Simulation summary

With HSE06, we obtain for MnFe in P6̄m2 (ordered, space group P6̄m2, 64% unlike pairs) a calculated band-gap energy of 0.00 eV.
With AM05, we obtain for Ni₃N₂ in R3̄c (using the Cr₃N₂ cell parameters) a calculated band-gap energy of 0.00 eV.
With revTPSS, we obtain for Ti₂MoPt in P4/mmm a calculated band-gap energy of 0.00 eV.
With PBEsol, we obtain for Mg2Mn2S3Se in Cm a calculated band-gap energy of 1.06 eV.
Calculations on LiICl₂ in P6₃/mmc with TASK yield a calculated band-gap energy of 1.82 eV.
Calculations on Mg₂Sc₂Au in I4/mmm with sX-LDA yield a calculated band-gap energy of 0.00 eV.
Calculations on In₂Cu₂BiSb in P4̄m2 with LDA yield a calculated band-gap energy of 0.00 eV.
Calculations on RbPbBr₃ in Pnma with SCAN yield a calculated band-gap energy of 3.10 eV.
Calculations on NbZrSTe₃ in P3m1 with HSE06 yield a calculated band-gap energy of 0.00 eV.
With HSE06+D3, we obtain for N₃Cl in Cmc2₁ (pressure: 2 GPa) a calculated band-gap energy of 3.68 eV.
With HSE06+D3, we obtain for As₇PS₁₂ in Pm (using the Sb₇PS₁₂ cell parameters) a calculated band-gap energy of 1.47 eV.
With optB86b-vdW, we obtain for C7H3IN4 in P21 (at 4.5 GPa) a calculated band-gap energy of 1.96 eV.
Calculations on Rh5GaAs in P4/mmm (on the lattice of Pt5GaAs) with HSE06 yield a calculated band-gap energy of 0.00 eV.
With LC-ωPBE, we obtain for LaAlP₂O₆ in R3̄m (pressure: 15 GPa) a calculated band-gap energy of 9.71 eV.
With HSE06, we obtain for Cd₃Al₂Se₆ in R3 a calculated band-gap energy of 2.43 eV.
Calculations on CdZn₄SSe₄ in I4̄m2 with evGW0@r2SCAN yield a calculated band-gap energy of 2.44 eV.
With r²SCAN, we obtain for rocksaline MgMoN₂ (shear strain of +4.5% between the [112̄0] and [0001] directions) a calculated band-gap energy of 0.83 eV.
With r²SCAN, we obtain for LaAu₄Sn₃ in P4/mmm a calculated band-gap energy of 0.00 eV.
With DD-RSH-CAM, we obtain for Mg₂GeS₄ in P3̄m1 a calculated band-gap energy of 3.36 eV.
With PBEsol, we obtain for Y₂AlCo₃ in R3̄m (using the Y₂FeCo₃ cell parameters) a calculated band-gap energy of 0.00 eV.
With HSE06, we obtain for Pb₄MgS₃Se₂ in I4mm (remark: doubtful: the cell's symmetry or starting geometry may have kept it from a lower structure) a calculated band-gap energy of 1.19 eV.
With HSE06, we obtain for Hf₂WS₅Te in P3m1 a calculated band-gap energy of 0.00 eV.
With r²SCAN, we obtain for Ho₂CN₂O₂ in P3̄m1 (pressure: 5 GPa) a calculated band-gap energy of 2.36 eV.
Calculations on Mn2NbS4 in C2/m with PBEsol yield a calculated band-gap energy of 0.00 eV.
Calculations on Au₄Ge in I4/m (using the Au₄Sn cell parameters) with HISS+SOC yield a calculated band-gap energy of 0.00 eV.
Calculations on Hf₃Nb₃Pt₂ in Pmm2 (-4.5% uniaxial deformation along [010]) with HSE06 yield a calculated band-gap energy of 0.00 eV.
With HSE03, we obtain for Ti₂Co in I4/mmm a calculated band-gap energy of 0.00 eV. Measurements on Ti2Co (Fd-3m) find a band gap of 0 eV (a metal, no gap).
With HSE06, we obtain for Rb₃NbSe₃Te in Cmc2₁ (ordered, space group Cm, 40% unlike pairs) a calculated band-gap energy of 2.42 eV.
Calculations on CaS₂C₂O₆H₆ in R3̄ (using the CaS₂C₂O₆F₆ cell parameters) with HSE06+D3(BJ) yield a calculated band-gap energy of 6.10 eV.
Calculations on TaAsSe in P4/nmm with HSE06 yield a calculated band-gap energy of 0.00 eV.
With HSE06+D3, we obtain for LiYO2 in P4/nmm a calculated band-gap energy of 2.94 eV.
With PBEsol+DMFT, we obtain for Ti₅CoZn₄ in P4/mmm a calculated band-gap energy of 0.00 eV.